DFT results

With BSE on r2SCAN, we obtain for (SF3)(BF4) (space group P212121) (element: S) a depth of the S K edge's first peak under the conduction band by the Bethe-Salpeter equation of 7.8 eV and a linear dichroism of the S K edge of 0.89 Mb.